Calculations on an indium dopant on a germanium site (In(Ge)) in C2GeTi3 in P6_3/mmc (1 out of 8) with DFT (PBEsol) yield an electronic DOS in a window of about ±0.4 eV centered on the Fermi energy of 0.297 states/eV per atom.
Calculations on Ga2InLa3Pt3 in Amm2 with DFT (PBEsol) yield an electronic DOS in a window of about ±0.4 eV centered on the Fermi energy of 0.624 states/eV per atom and an enthalpy of mixing ΔH_mix from the P-62m end members LaPtIn and LaPtGa of 3.796 meV per atom.
Calculations on neutral hydrogen at an interstitial site (H(i)) in MnO8Ru3 in C2/m (supercell size: 24 atoms) with BLYP yield an electronic DOS in a window of about ±0.4 eV centered on the Fermi energy of 0.568 states/eV per atom, a spin polarisation in the vicinity of the Fermi level of 6.27 %, a total magnetic moment per cell of 3.589 μB and a maximum atom-resolved spin moment of 2.519 μB.
With r2SCAN meta-GGA, we obtain for NTiW in P3m1 an electronic DOS in a window of about ±0.4 eV centered on the Fermi energy of 0.421 states/eV per atom.
Calculations on a neutral hafnium vacancy defect (Vac(Hf)) (site 3 of 3) in C2Hf3N2Ti in R3m (supercell size: 32 atoms) with DFT-LDA yield an electronic DOS in a window of about ±0.4 eV centered on the Fermi energy of 0.184 states/eV per atom.
With r2SCAN meta-GGA, we obtain for Rb substituting for K in KMnP in P4/nmm (under -1.5% of biaxial strain in the (001) plane, 25% Rb) (remark: not the ground state) an electronic DOS in a window of about ±0.4 eV centered on the Fermi energy of 0.595 states/eV per atom, a spin polarisation in the vicinity of the Fermi level of -19.80 %, a total magnetic moment per cell of 8.861 μB and a maximum atom-resolved spin moment of 2.241 μB.
Calculations on Cl substituting for N (next to 1 Hf, 2 Mo and 3 Ti) in Hf3Ti2MoN6 in Pm (16.7% Cl) with DFT (PBEsol) yield an electronic DOS in a window of about ±0.4 eV centered on the Fermi energy of 0.371 states/eV per atom.
Calculations on IrO2 in P42/mnm with DFT-LDA yield an electronic DOS in a window of about ±0.4 eV centered on the Fermi energy of 0.477 states/eV per atom.
With DFT (PBEsol), we obtain for N3Nb2Ta in Amm2 an electronic DOS in a window of about ±0.4 eV centered on the Fermi energy of 0.108 states/eV per atom.
With SCAN, we obtain for a neutral boron vacancy defect (Vac(B)) in hexagonal B2Nb (supercell size: 24 atoms) an electronic DOS in a window of about ±0.4 eV centered on the Fermi energy of 0.262 states/eV per atom.
With DFT (PBE), we obtain for Ti3Co3Si2Ge in P-6 an electronic DOS in a window of about ±0.4 eV centered on the Fermi energy of 0.780 states/eV per atom, a spin polarisation in the vicinity of the Fermi level of 2.40 %, a maximum atom-resolved spin moment of 0.132 μB and an enthalpy of mixing ΔH_mix from the P-62m end members TiCoGe and TiCoSi of -6.906 meV per atom.
Calculations on substitutional gold (Au(Cu)) in fcc Cu (1 out of 27) with rVV10 yield an electronic DOS in a window of about ±0.4 eV centered on the Fermi energy of 0.283 states/eV per atom.
Calculations on a neutral copper vacancy defect (Vac(Cu)) in CuNiSi in F-43m (supercell size: 24 atoms) with r2SCAN meta-GGA yield an electronic DOS in a window of about ±0.4 eV centered on the Fermi energy of 0.436 states/eV per atom.
With DFT (PBEsol), we obtain for a magnesium dopant on a titanium site (Mg(Ti)) in SiTi in Cmmm (1 out of 16) an electronic DOS in a window of about ±0.4 eV centered on the Fermi energy of 0.602 states/eV per atom.
With PBE+D3(BJ), we obtain for a neutral silver vacancy defect (Vac(Ag)) in AgAl3 in Pm-3m (supercell size: 32 atoms) (remark: doubtful) an electronic DOS in a window of about ±0.4 eV centered on the Fermi energy of 0.391 states/eV per atom.
With r2SCAN meta-GGA, we obtain for a neutral gallium vacancy defect (Vac(Ga)) in A15 GaNb3 in Pm-3n (supercell size: 32 atoms) an electronic DOS in a window of about ±0.4 eV centered on the Fermi energy of 1.183 states/eV per atom.
Calculations on C15 HfV2 with r2SCAN meta-GGA yield an electronic DOS in a window of about ±0.4 eV centered on the Fermi energy of 2.155 states/eV per atom.
With r²SCAN+SOC, we obtain for a neutral barium vacancy defect (Vac(Ba)) in BaSr3 in Fm-3m (supercell size: 32 atoms) an electronic DOS in a window of about ±0.4 eV centered on the Fermi energy of 1.406 states/eV per atom.
With r²SCAN+rVV10, we obtain for CPb2Se2 in I-4m2 an electronic DOS in a window of about ±0.4 eV centered on the Fermi energy of 0.210 states/eV per atom.
With r²SCAN+rVV10, we obtain for a bismuth dopant on a platinum site (Bi(Pt)) in PtSe4Sn in P-3m1 (1 out of 4) an electronic DOS in a window of about ±0.4 eV centered on the Fermi energy of 0.249 states/eV per atom.
With DFT (PBEsol), we obtain for a vanadium dopant on a tungsten site (next to 4 Mo and 4 W) in MoW in C2/m (1 out of 12) an electronic DOS in a window of about ±0.4 eV centered on the Fermi energy of 0.551 states/eV per atom.
With DFT (PBEsol), we obtain for a neutral sulfur vacancy defect (Va(S)) (4-fold site) in Nb4S8V in P6_3/mmc (supercell size: 26 atoms) (remark: doubtful) an electronic DOS in a window of about ±0.4 eV centered on the Fermi energy of 0.363 states/eV per atom and a spin polarisation in the vicinity of the Fermi level of 35.45 %.
With DFT (PBEsol), we obtain for Ba substituting for La in LaBC in I4mm (1 in 8) an electronic DOS in a window of about ±0.4 eV centered on the Fermi energy of 0.421 states/eV per atom.
Calculations on a boron dopant on a carbon site (B(C)) (site 1 of 2) in Al2C3Hf5 in R-3m (B doping level: 11.1%) with DFT (PBE) yield an electronic DOS in a window of about ±0.4 eV centered on the Fermi energy of 0.314 states/eV per atom.
Calculations on Ti4NbN5 in C2/m with DFT (PBEsol) yield an electronic DOS in a window of about ±0.4 eV centered on the Fermi energy of 0.423 states/eV per atom.
With DFT (PBEsol), we obtain for Ag6In8BiSb in Cm an electronic DOS in a window of about ±0.4 eV centered on the Fermi energy of 0.364 states/eV per atom and an enthalpy of mixing ΔH_mix from the Pm end members Ag3In4Sb and Ag3In4Bi of -0.415 meV per atom.
Calculations on CdEu2Hg in I4/mmm with DFT (PBE) (remark: doubtful) yield an electronic DOS in a window of about ±0.4 eV centered on the Fermi energy of 1.886 states/eV per atom and a spin polarisation in the vicinity of the Fermi level of 67.38 %.
With DFT (PBEsol), we obtain for Al5As3GaN3 in P3m1 an electronic DOS in a window of about ±0.4 eV centered on the Fermi energy of 0.112 states/eV per atom.
Calculations on a zirconium dopant on a hafnium site (Zr(Hf)) (next to 2 C and 4 N) in C2Hf2NTi in I4mm (1 out of 10) with DFT (PBE) yield an electronic DOS in a window of about ±0.4 eV centered on the Fermi energy of 0.234 states/eV per atom.
With LAK, we obtain for an arsenic dopant on a sulfur site (As(S)) (next to 4 Cd and 2 Sn) in Cd3S4Sn in Cmmm (As doping level: 25%) (remark: doubtful: the average over energy may be far from the value at the Fermi level itself, and can even change the other way) an electronic DOS in a window of about ±0.4 eV centered on the Fermi energy of 0.150 states/eV per atom.
With DFT (PBE), we obtain for a neutral yttrium-on-magnesium antisite defect (Y(Mg)) (site 2 of 2) in C14 Mg2Y in P6_3/mmc (supercell size: 36 atoms) an electronic DOS in a window of about ±0.4 eV centered on the Fermi energy of 1.053 states/eV per atom.
With r2SCAN meta-GGA, we obtain for a neutral rhenium vacancy defect (Vac(Re)) in ReTa in Cmmm (supercell size: 32 atoms) an electronic DOS in a window of about ±0.4 eV centered on the Fermi energy of 0.493 states/eV per atom.